Calculated properties

HfMn5As4 in Cm by DFT-PBEsol => average distance between Mn and its 8 nearest neighbours 2.575 Å, average distance between Hf and its 8 nearest neighbours 2.708 Å
ordered Sc0.5Al0.5N in C2/m, (010) slab, 7.6 Å film by PW91 => E_vac − E_VBM 3.9 eV
ZrPtGe in F-43m, (110) slab, 6.5 Å film by WC => work function φ 3.7 eV
ferroelectric LiTaO3 in R3c, Zr dopant on a Ta site (Zr(Ta)), 1 in 8 by DFT-PBE => total magnetic moment per cell 1 Bohr magnetons, largest atomic spin magnetic moment 0.083 Bohr magnetons
α-MoSi2, (001) slab, 3.9 Å film by WC => density of states within about 0.2 eV of the Fermi energy 1.145 states/eV per atom
ordered PbSe0.5S0.5 in P4/mmm, (110) slab, 6.1 Å film by MACE-MPA-0 (machine-learned potential) => surface energy σ 0.1 J/m2
Zr3CN2 in Immm by DFT-PBEsol (remark: doubtful: it includes the strain energy of another functional's geometry) => heat of formation -1.7 eV atom⁻¹
WGe2 in I4/mmm, (100) slab, 5.0 Å film by r²SCAN+rVV10 (remark: doubtful: it includes the strain energy of another functional's geometry) => surface energy σ 2.0 J/m2
ordered CdSe0.75Te0.25 in Cm, Sb dopant on a Cd site (Sb(Cd)) (site 1 of 4), 6.25% Sb by DFT-PBE (remark: doubtful: the moment doesn't fit the electron count, so bands are partly filled on this k-mesh) => total magnetic moment per cell 0.781 Bohr magnetons, largest atomic spin magnetic moment 0.206 Bohr magnetons
Li2CaSiO4 in I-42m, (100) surface, 7.5 Å film by rigid-ion Morse (force field) => surface energy σ 1.3 J/m2
HfZrN2 in P-3m1 by DFT-PBEsol => density of states within about 0.4 eV of the Fermi energy 0.318 states/eV per atom
NaAgCl2 in P3m1, Cd substituting for Na (site 2 of 3), 16.7% Cd by DFT-PBE (remark: doubtful) => total magnetic moment per cell 0.222 Bohr magnetons, largest atomic spin magnetic moment 0.052 Bohr magnetons
rutile TiO2 in P42/mnm, neutral Ti vacancy, 24-atom cell by DFT-PBEsol (remark: doubtful: the moment doesn't fit the electron count, so bands are partly filled on this k-mesh) => calculated widest DOS gap near the Fermi level EF 1.817 eV, calculated HOMO-LUMO gap 0.000 eV [measured: undoped TiO2 (rutile, P42/mnm): band gap = 3.1 eV (nominal reported gap)]
MgSnN2 in P3m1 by DFT-PBE => cell length a 3.454 Å, lattice constant c 5.598 Å, mass density 4.911 g/cm3, mean distance to the closest neighbouring atom 2.065 Å, mean nearest-neighbour distance of Sn 2.011 Å
HfMoN2 in P3m1, Zr substituting for Hf, 1 in 9 by SevenNet-l3i5 (machine-learned potential) => substitution energy E_sub 0.2 eV
Si3SnGe2 in Cm by DFT-r2SCAN (remark: doubtful: it includes the strain energy of another functional's geometry) => heat of formation 0.1 eV atom⁻¹